Computed values

Th5AgIn2 intermetallic (I4/mcm), (411) facet
functional: r²SCAN
E_vac − EF: 3.49 eV

Y2AuAl intermetallic (Fm-3m)
functional: r²SCAN
modulus of rigidity (G): 30.7 GPa
elastic modulus (E): 81.5 GPa